Computed values

* rubidium potassium gold arsenide RbKAuAs [Ama2], at 3 GPa: GGA-PBEsol lowest optical phonon frequency at Γ (imaginary shown as negative) 48.42 cm⁻¹
* Zr2RuZn2 [I4/mmm]: GGA-PBEsol atomic volume 17.0 Å3/atom
* LaInGaAl2 [Cmcm]: r²SCAN K0 69 GPa
* Li2TlAsI6 [R-3], +1% uniaxial deformation along [0001]: GGA-PBEsol strain energy per atom 0.146 meV atom⁻¹, uniaxial tensile stress (negative in compression) 0.130 GPa
* Pb3ZnSe2Te2 [R3m]: B3LYP calculated Eg 0.91 eV
* BaYAgS3 [Cmcm]: SCAN+rVV10 (remark: doubtful: it includes the strain energy of another functional's geometry) E_f -1.96 eV/atom
* aluminum selenide Al2Se5 [I4/m], +2% uniaxial deformation along [100], cell otherwise fixed: HSE calculated Eg 2.28 eV
* zirconium indium boride Zr3InB [Pm-3m]: GGA-PBEsol (remark: doubtful: two programs disagree under PBEsol) λep 0.661
* AlSiP [P3m1], (0001)-plane biaxial strain: -1.5%: GGA-PBEsol lowest optical phonon frequency at Γ (imaginary shown as negative) 87.34 cm⁻¹, lattice thermal conductivity (κxx + κyy + κzz)/3 at 300 K 70.07 W/mK, κL (⊥ c, 300 K) 72.45 W/mK, c-axis lattice thermal conductivity at 300 K 65.31 W/mK, average κL at 300 K (isotopically pure) 70.78 W/mK
* CdMgSTe [Pmm2], -2.25% biaxial strain in the (100) plane: GGA-PBEsol (remark: doubtful: it relaxed to a cell whose proportions differ from the given one's by over 8%) calculated Eg 0.89 eV
* TiSn3S6Se2 [R-3m]: TASK calculated direct gap Eg,dir 1.090 eV
* Mg4RhPd2Au [R-3m]: HISS+SOC DOS near EF (about ±0.2 eV) 0.349 states/eV per atom
* α-PbO2-type titanium dioxide, +1.2% uniaxial deformation along [010]: GFN1-xTB (tight binding) strain energy per atom 0.663 meV atom⁻¹, uniaxial tensile stress (negative in compression) 1.967 GPa
* Ag2InBSe4 [I-4]: GGA-PBEsol conduction-band effective mass 0.07 m_0
* LaInCN2O2 [P3m1], keeping the LaYCN2O2 lattice: GGA-PBEsol calculated direct gap Eg,dir 2.330 eV
* magnesium beryllium mercury telluride MgBeHg2Te4 [I-42m]: LDA calculated direct gap Eg,dir 0.625 eV
* indium aluminum antimonide InAl5Sb6 [P3m1]: r²SCAN E_f -0.25 eV/atom
* Mg5Se4Te [R3m]: vdW-DF atomic volume 29.6 Å3/atom
* zirconium niobium tungsten germanide ZrNbW2Ge2 [P4mm]: GGA-PBEsol (remark: without LO-TO splitting) highest optical phonon frequency at Γ 265 cm⁻¹
* Y3SeS2F3 [R32]: GGA-PBEsol E_f -2.98 eV/atom
* Ag2HgGeS3Te [Cm]: HSE atomic volume 25.3 Å3/atom
* intermetallic Ti4WRu3 [I4/mmm]: SevenNet-l3i5 (machine-learned potential) atomic volume 14.9 Å3/atom
* intermetallic ZrNi2Zn3 [P6/mmm]: PET-OMat-S (machine-learned potential) GH 64.87 GPa, modulus of elasticity (Hill average) 167.4 GPa, single-crystal elastic constant C11 215.2 GPa, single-crystal elastic constant C12 93.22 GPa, single-crystal elastic constant C13 83.68 GPa, single-crystal elastic constant C33 243.8 GPa
* Cd2Zn4S3Se3 [P3m1], (10-10)-plane biaxial strain: -0.5%: HSE lowest optical phonon frequency at Γ (imaginary shown as negative) 28.63 cm⁻¹